We ran hybrid DFT (HSE06) on Pb substituting for In (site 1 of 3) in In7GaP8 in Fmm2 (1 in 14) and found that its computed largest E_g near the Fermi energy is 0.751 eV and its computed HOMO-LUMO energy gap ΔE_HL is 0.000 eV.

When the Au_Ge defect in CuAl2-type FeGe₂ (1 of 16 replaced) is calculated with DFT (r2SCAN), the density of states N(E) averaged over approximately E_F ± 0.4 eV is 0.430 states/eV per atom, the spin polarisation of the electronic states near the Fermi level is -12.05 % and the maximum spin magnetic moment on a single atom is 2.134 Bohr magnetons.

When Ag₃AlO₆Sc₂ in C2/m is calculated with DFT (r2SCAN), the ΔH_f is -2.40 eV/atom.

When Ga₄La₃Pd₄ in Immm is calculated with DFT (r2SCAN), the density of states N(E) averaged over approximately E_F ± 0.4 eV is 0.717 states/eV per atom, the G_Hill is 15.11 GPa, the Hill Young's modulus E_H is 42.75 GPa, the Poisson's ratio (Hill) is 0.415, the v_L (polycrystal) is 3.632 km/s and the transverse sound velocity v_t of the polycrystalline aggregate is 1.387 km/s.

When the S_Cd⁰ defect (next to 1 S and 3 Se) in Cd₅S₂Se₄Zn in P31m (36 atoms/cell) is calculated with DFT (PBEsol), the computed largest E_g near the Fermi energy is 0.303 eV and the computed HOMO-LUMO energy gap ΔE_HL is 0.303 eV.

We ran SevenNet-0 (machine-learned potential) on the V_Au⁰ defect in AlAu₂La₂ in P4/mbm (30 atoms per supercell, pure elements as reference) (remark: doubtful: it relaxed to a cell whose proportions differ from the given one's by over 8%) and found that its formation energy E_f is 1.55 eV.

When the Sc_La⁰ defect in LaScZn₄ in F4̄3m (24 atoms/cell) is calculated with hybrid DFT (HSE06), the density of states N(E) averaged over approximately E_F ± 0.4 eV is 0.524 states/eV per atom.

When the Te_I defect in gamma-H₄IN (1 of 8 replaced) is calculated with r²SCAN+D3(BJ), the total spin moment per cell is 1 Bohr magnetons and the maximum spin magnetic moment on a single atom is 0.425 Bohr magnetons.

When a (101) thin film of AuTa (approx. thickness: 12 Å, orientation: {111} (parent cubic basis), substitution: V for outermost Ta) is calculated with HISS, the density of states N(E) averaged over approximately E_F ± 0.2 eV is 0.426 states/eV per atom, the spin polarisation of the electronic states near the Fermi level is -9.57 % and the maximum spin magnetic moment on a single atom is 2.820 Bohr magnetons.

When Al₃In₂RhY₃(101̄0) surface in P6̄2m (18.5 Å slab) is calculated with HSE12 (remark: doubtful: it includes the strain energy of another functional's geometry), the E_surf is 1.30 J m⁻².

When the V_B⁰ defect in BBaPRu₂ in I4mm (25 atoms/cell) is calculated with TM, the density of states N(E) averaged over approximately E_F ± 0.4 eV is 0.574 states/eV per atom.

We ran Stillinger-Weber (force field) on Cd3HgS4 in Amm2 and found that its energy relative to the composition-weighted average of HgS and CdS in their P42/mnm forms is -0.618 meV per atom.

We ran PET-MAD-S 1.6 (machine-learned potential) on BiCuZn in F4̄3m and found that its compression modulus is 75 GPa.

When SSe₄Sn₅ in I4/mmm is calculated with hybrid DFT (HSE06) (remark: doubtful: the gap is so narrow that the bands may be crossed or inverted), the computed minimum vertical band gap is 0.027 eV.

We ran BEEF-vdW on HgMgTe₃Zn(010) surface in Cm (6.7 Å slab) (remark: doubtful: it includes the strain energy of another functional's geometry) and found that its E_surf is 0.27 J m⁻².

When HfLaN₃Nb(100) surface in P2₁/m (16.7 Å slab) is calculated with vdW-DF-cx, the density of states N(E) averaged over approximately E_F ± 0.2 eV is 0.391 states/eV per atom.